When a surface Hf atom (bonded to 4 O and 2 F, and to O of the adsorbate; 1.0 Å below the adsorbate-free surface's top heavy atom) beside intact adsorbed HCOOH on fluorinated m-HfO$_{2}$(001) with 7.6 bridging F/nm² (at a coverage of 0.95/nm²) is calculated with PBEsol ΔSCF on r2SCAN+rVV10 geometries (remark: its lab check passed, but had no case like this; one of several forms of this termination; the surface is metastable, as it has a lower form; less sure for a transition metal in a compound), the Hf 4f7/2 binding energy shift relative to the substrate peak is 0.33 eV.

When the protolytic cleavage of a ligand from MoI$_{4}$ by (CH$_{3}$)$_{3}$CNH$_{2}$ yielding Mo((CH$_{3}$)$_{3}$CNH)I3 and HI in the gas phase is calculated with ωB97X-D3(BJ), the Δ‡S at 298 K and 1 bar (triplet path, vs. separated reactants) is -167.0 J/(mol K) and the ZPE correction to ΔH‡ (triplet surface, relative to separated reactants) is -12.9 kJ mol⁻¹.

When an osmium substitutional on gallium in β-gallium oxide (#12) (charge state +2, total spin 3/2, Ga site with CN = 6 (avg. Ga–O 2.00 Å), point group ≈ Cs) is calculated with PBEsol on HSE06 geometries, the total spin population on the Ga atoms is 0.10 electrons, the total spin population on the O atoms is 1.03 electrons and the total spin population on the Os atoms is 1.86 electrons.

When an ordered monolayer of the thiol C12H26S (R-SH → RS* + ½ H2, R = dodecyl) on bare Re(0001) (5.08 molecules per nm², 1 per cell) is calculated with optB88-vdW on rev-vdW-DF2 geometries (remark: not checked against measurements; noisy by about 0.05 eV), the work function Φ of the uncoated substrate is 5.25 eV.

We ran r²SCAN on a germanium–nitrogen defect pair (Ge$_\text{Y}$–N$_\text{O}$) in cubic yttrium oxide (#206) (ground-state configuration in each charge state) (remark: not checked against measurements) and found that its relaxation volume (charge state -2, electron reservoir at the VBM) is 11.1 Å3, its relaxation volume in charge state -2 with the Fermi level at the conduction band minimum is 2.4 Å3, its (dE_f/dε_∥)_min over orientations, (001) biaxial strain, tension positive, q = -2, E$_{F}$ = E$_{VBM}$ is -110 meV/%, its upper bound over defect orientations of the formation energy change per unit tensile biaxial strain in the (001) plane, charge -2, Fermi level at VBM is -97 meV/%, its strain sensitivity of the defect formation energy under [110] uniaxial tensile stress, signed minimum over orientations (q = -2, Fermi level at VBM) is -67 meV/% and its max. dE_f/dε over orientations (uniaxial stress ∥ [110], tensile ε > 0, q = -2, E$_{F}$ = E$_{VBM}$) is -12 meV/%.

We ran r2SCAN ΔSCF on r2SCAN+rVV10 geometries on a C atom (in a molecule with no bond to the surface; bonded to 2 H, C and Si) of intact adsorbed Si(nPr)(OMe)3 on β-Si3N4(0001) with 6.0 NH2 and 6.0 NH per nm² (coverage 0.67 per nm²) (remark: not checked against measurements) and found that its core-level C 1s binding-energy shift (relative to C bonded to 2 H, C and Si in gaseous Si(nPr)(OMe)3) is -0.79 eV, its initial-state part of the C 1s shift (relative to C bonded to 2 H, C and Si in gaseous Si(nPr)(OMe)3) is 0.09 eV and its final-state (screening) part of the C 1s shift (relative to C bonded to 2 H, C and Si in gaseous Si(nPr)(OMe)3) is -0.88 eV.

We ran rev-vdW-DF2 on the band of the wag of SiH2 bonded to C and Si (mixed with the umbrella of SiH3 bonded to Si; one mode per cell) at the reacting site after the step Si2H6(g) → Si2H5* + H* (at the two atoms of one dimer (bare Si and bare C)) on clean Si(001)-(2×1) surface (2.4 nm² supercell) (remark: not checked against measurements; the product may have lower forms) and found that its integrated IR absorption intensity per cell, polarised along the surface normal is 19 km/mol.

When the Si(OH)$_{3}$-OGe(OH)$_{3}$ + H$_{2}$PO$_{4}$⁻ reaction (aqueous, Si-O cleavage, SiGe oxide cluster model) (explicit solvation by 3 further H2O, 1 mol dm⁻³ etchant, by an associative mechanism) is calculated with B3LYP-D4/C-PCM (remark: this method missed its lab check), the increase in Gibbs energy at 25 °C across the pair of points setting the barrier in ωB97M-V is 69.8 kJ mol⁻¹.

We ran transition-state theory with Eckart tunneling on PW6B95-D3(BJ)//ωB97X-D3(BJ) on the protolytic ligand substitution of Al(CH3)3(g) with (CH3)2NNH2(g) that produces Al(CH3N(CH3)NH)(CH3)2(g) and releases CH4(g) (remark: the same calculation in ωB97M-V missed its lab check on rates) and found that its log10 k$_{HPL}$ at 100 °C (k in cm³/molecule/s) is -16.9, its log10 k$_{HPL}$ at 200 °C (k in cm³/molecule/s) is -16.5, its log10 k$_{HPL}$ at 300 °C (k in cm³/molecule/s) is -16.3 and its log10 k$_{HPL}$ at 400 °C (k in cm³/molecule/s) is -16.0.

When the etch step *NH2 + *NH → *N + NH3(g) (NH3 forming from NH2 and a neighbouring NH; once the site has reacted with 3 HF) on clean TiN(100) (surface unit cell of 1.16 nm²) is calculated with r2SCAN+rVV10 (remark: not checked against measurements; a better way to the gas may need less; the reference surface relaxed to a lower form), the E$_{des}$ of the gaseous product is 1.62 eV.

When Ru(acac)3 adsorbed on Ru(0001) precovered with 3.1 C2H5 per nm² (1.59 nm² cell, acac: acetylacetonate) is calculated with r2SCAN+rVV10//rev-vdW-DF2 (remark: the same calculation in rev-vdW-DF2 missed its lab check on clean surfaces), the adsorption energy E$_{ads}$ (negative = bound) is -3.24 eV and the change in E$_{ads}$ with respect to the pristine surface (positive = less strongly bound) is 0.56 eV.

We ran r²SCAN on an O atom (bonded to 3 In; 3.59 Å from the defect) at interstitial H (charge -1; as H on metal; nearest metals In at 1.7 Å, In at 3.1 Å, In at 3.1 Å, In at 3.2 Å and In at 3.5 Å) in non-crystalline In$_{2}$O$_{3}$ (remark: not checked against measurements; a learned potential made the glass; usually not the lowest form at this charge; includes a lasting rearrangement of the glass; without the cell's charged background, about 0.2 eV higher per unit of positive charge; with the core hole its sign may differ) and found that its initial-state O 1s core-level binding energy shift relative to the O average in the defect-free film is -0.20 eV and its defect-induced initial-state shift in the O 1s binding energy of the same atom is 0.05 eV.

When the short-circuited Ti(0001)/Pca2_1-Hf$_{0.5}$Zr$_{0.5}$O$_{2}$(001)/Ti(0001) heterostructure (8 cation planes thick, ordered alloy, hcp Ti strained to fit the film, abrupt single-domain model, polarization counted from cubic fluorite, polarized from bottom to top, with one O moved from the film's outermost layer into the electrode at the bottom interface, one per 79 Å², neutral cell) is calculated with r2SCAN+rVV10 (remark: this method missed its lab check; the film became distorted at an interface), the energy with that O displaced into the electrode, relative to leaving it in place is 0.20 eV.

When C on Ga's site with added H near the interface of Al2O3 on GaN(0001) (d = 1.3 Å into GaN, interface 1: Ga-polar GaN(0001)/Al$_{2}$O$_{3}$) is calculated with HSE06 (remark: one site in one model; the passivant doesn't stay bonded at the defect; not checked against measurements), the H binding energy at fixed charge state q = +1 (free-atom reference, positive = bound) is 2.54 eV.

When Be-doped SiGe (F-43m, 7.3×10²⁰ cm⁻³, 3.12% of Ge sites substituted) (ordered alloy phase, periodic dopants in the neutral charge state, undoped r2SCAN lattice vectors, spin-orbit effects omitted) is calculated with r²SCAN (remark: not checked against measurements), the free holes per dopant is 2.

When a Zn atom (bonded to 4 O at 1.94 to 2.16 Å) in indium zinc oxide (amorphous, 2 In per 1 Zn) (pristine structure from quench run 7) is calculated with LAK on r2SCAN geometries (remark: such values missed their lab check; a learned potential made the glass), the ⁶⁷Zn NMR quadrupolar coupling parameter C_Q is 25.0 MHz.

When chlorine interstitial in the subsurface region of IrSi(011) (Si-terminated) (cell axes with b < a < c, 1.3 Cl/nm², most stable site within the top 2.15 Å) is calculated with rev-vdW-DF2 (remark: a host atom moved far off its site; metastable, as a structure with a displaced host atom lies over 1 eV lower), the lowest of the three vibrational frequencies of Cl (host atoms fixed) is 241 1/cm, the ν$_{mid}$(Cl) (middle of 3 modes, fixed host) is 304 1/cm and the Cl vib. freq. (fixed host, max. of 3 modes) is 327 1/cm.

When a manganese substitutional on aluminum in ordered In$_{0.5}$Al$_{0.5}$P (#115) is calculated with HSE06 (remark: less sure for a partly filled d or f shell; this method missed its lab check), the trap level E$_{t}$ − E$_{v}$ (0/−) is 0.32 eV and the trap depth E$_{c}$ − E$_{t}$ (0/−) is 1.95 eV.

We ran binary-encounter-Bethe (BEB) theory on G0W0 levels//ωB97X-D3(BJ) on gaseous HfCl4(AsH3) (name: (arsine)tetrachlorohafnium) (remark: not checked against measurements) and found that its total cross section for ionization by electron impact at 12 eV is 0.311 Å², its total cross section for ionization by electron impact at 15 eV is 3.39 Å², its total cross section for ionization by electron impact at 20 eV is 9.38 Å², its total cross section for ionization by electron impact at 30 eV is 16.9 Å², its total cross section for ionization by electron impact at 50 eV is 22.2 Å² and its total cross section for ionization by electron impact at 70 eV is 22.9 Å².

When an O atom (neighbours Ga at 1.91 Å (which has 4 O), Zn at 1.96 Å (4 O), Zn at 1.98 Å (3 O), Zn at 1.98 Å (3 O); 2.64 Å from the defect) at an O vacancy holding one H (charge +1; as H on metal; the missing O was bonded to 5 Zn; nearest metals Zn at 2.1 Å, Zn at 2.1 Å, Zn at 2.4 Å, Zn at 2.4 Å and Zn at 2.8 Å) in gallium zinc oxide (amorphous, 1 Ga per 5 Zn) is calculated with r²SCAN (remark: such values missed their lab check; a learned potential made the glass; the sign means little, as η is near 1), the ¹⁷O quadrupolar coupling constant C_Q is -2.54 MHz and the asymmetry parameter of the nuclear quadrupole interaction is 0.91.

We ran HSE06 on r2SCAN geometries on a Ga atom (bonded to 4 O; 3.13 Å from the defect) at an O vacancy (charge 0; the missing O was bonded to 3 Ga; nearest metals Ga at 1.4 Å, Ga at 1.7 Å, Ga at 2.1 Å, Ga at 3.1 Å and Ga at 3.6 Å) in indium gallium oxide (amorphous, 1 In per 5 Ga) (remark: such values missed their lab check; a learned potential made the glass) and found that its ⁷¹Ga quadrupole coupling constant (C_Q) is -16.4 MHz.

We ran HSE06 on r2SCAN geometries on an O atom (bonded to 2 In and 1 Ga; 3.39 Å from the defect) at interstitial H (charge -1; as a hydroxyl; nearest metals In at 2.6 Å, In at 2.6 Å, In at 3.0 Å, In at 3.0 Å and Ga at 3.2 Å) in indium gallium oxide (amorphous, 3 In per 1 Ga) (remark: such values missed their lab check; a learned potential made the glass; it may ionize in a larger cell; metals trap two of the electrons, and in HSE06 such forms are almost never as stable as charge +1; includes a lasting rearrangement of the glass) and found that its ¹⁷O quadrupolar coupling constant C_Q is 5.97 MHz.

When the transition state in the aqueous cleavage of the Hf-N bond of HfF3-NHHf(OH)3 (a cluster model of the oxidised surface of a nitride of Hf) by OH⁻ (3 further explicit waters, etchant at 1 mol/L, hydrolysis; at this point: Hf-N breaks) is calculated with ωB97M-V/SMD//B3LYP-D4, the Wiberg index of the scissile Hf–N bond to the leaving group is 0.07, the charge of the central Hf in Knizia's intrinsic atomic orbital scheme is 1.88 e and the leaving N atom charge (IAO) is -1.02 e.

When an O atom (bonded to 4 Zn; 2.98 Å from the defect) at interstitial H (charge +1; as a hydroxyl; nearest metals Zn at 2.3 Å, Zn at 2.4 Å, Zn at 2.5 Å, Zn at 2.6 Å and Zn at 3.1 Å) in indium zinc oxide (amorphous, 1 In per 5 Zn) is calculated with LAK on r2SCAN geometries (remark: such values missed their lab check; a learned potential made the glass), the ¹⁷O quadrupolar coupling constant C_Q is 2.48 MHz.

When Nb-substituted rutile GeO$_{2}$ (P42/mnm) ([Nb] = 2.2×10²¹ cm⁻³, 6.25% of Ge sites) (neutral dopants on a regular lattice, r2SCAN cell of the dopant-free crystal, SOC off) is calculated with LAK on r2SCAN geometries (remark: not checked against measurements), the impurity potential seen by electrons 1.89 eV from E$_{C}$ at a crystal momentum transfer of 0.90 Å⁻¹ (rms matrix element × V$_{cell}$) is 48 eV Å³.

When a Zn atom (bonded to 3 O; to 4 O without the defect; 1.55 Å from the defect) at an O vacancy (charge 0; the missing O was bonded to 2 Ga and 2 Zn; nearest metals Zn at 1.5 Å, Ga at 1.5 Å, Zn at 2.3 Å, Ga at 2.3 Å and Ga at 3.5 Å) in In-Ga-Zn oxide (amorphous, 1:3:2 metal atomic ratio) is calculated with HSE06 on r2SCAN geometries (remark: such values missed their lab check; a learned potential made the glass; the sign means little, as η is near 1), the ⁶⁷Zn NMR quadrupolar coupling parameter C_Q is 19.9 MHz.

When a Sb atom on the Ge dangling-bond site, back-bonded to two Ge and one O, near the GeO$_{2}$/Ge(001) interface (0.8 Å on the germanium side of interface no. 1) is calculated with r²SCAN (remark: one site in one model; shallow levels aren't counted), the q for all E$_{F}$ within the Ge band gap is 0.00 e.

We ran LAK on r2SCAN geometries on a Zn atom (bonded to 4 O; 3.53 Å from the defect) at an O vacancy holding one H (charge -1; as H on metal; the missing O was bonded to 2 In and 2 Zn; nearest metals In at 2.0 Å, Zn at 2.0 Å, In at 2.1 Å, Zn at 2.3 Å and Ga at 3.4 Å) in In-Ga-Zn oxide (amorphous, 2:1:2 metal atomic ratio) (remark: such values missed their lab check; a learned potential made the glass; it may ionize in a larger cell; metals trap two of the electrons, and in HSE06 such forms are almost never as stable as charge +1) and found that its ⁶⁷Zn NMR quadrupolar coupling parameter C_Q is -9.4 MHz.

When the reaction cyclo[C(CH3)(SiI2)CHCHCHCH]* → (MeCp)* + SiI2* on Si-terminated ZrSi2(021) (axes c < a < b) is calculated with optB88-vdW//rev-vdW-DF2 (remark: the same calculation in rev-vdW-DF2 missed its lab check), the activation energy from the adsorbed reactant is 0.25 eV.

When Er on C's site in C (Fd-3m) (charge +1, no free-carrier scattering, 1e20 defects/cm³) is calculated with r2SCAN + T-matrix and Boltzmann transport (remark: this method missed its lab check on dopants that give free carriers; rough, as its electronic state depends on the k-points; its structure depends on the supercell's size), the average phonon-defect scattering rate at 4 THz due to the mass difference only is 19 ns⁻¹, the average phonon-defect scattering rate at 6 THz due to the mass difference only is 990 ns⁻¹, the average phonon-defect scattering rate at 8 THz due to the mass difference only is 320 ns⁻¹, the average phonon-defect scattering rate at 12 THz due to the mass difference only is 80 ns⁻¹, the average phonon-defect scattering rate at 16 THz due to the mass difference only is 55 ns⁻¹ and the average phonon-defect scattering rate at 24 THz due to the mass difference only is 76 ns⁻¹.

When O diffusion along the coincidence interface of Mo(110) with Si-terminated 3C-SiC(111) (commensurate 6:5 interface supercell, rotated 19.5°, SiC strained 2.3%/0.2%) is calculated with RPBE (remark: the same calculation in r2SCAN missed its lab check; an idealized interface; the path in the bulk is nearly flat, and its top is unsure), the change in diffusion activation energy from bulk to boundary (direction of lowest activation energy) is 1.40 eV and the minimum Q$_{gb}$ plus segregation energy, relative to lattice diffusion is -0.72 eV.

When the reactant-side complex (gas-phase protolysis, Ru(OH)Cl$_{3}$ + H$_{2}$O → Ru(OH)$_{2}$Cl$_{2}$ + HCl) (calculated as a singlet) is calculated with PW6B95-D3(BJ)//ωB97X-D3(BJ) (remark: not checked against measurements), the ΔH_298 with respect to the isolated reactants is -80.9 kJ mol⁻¹.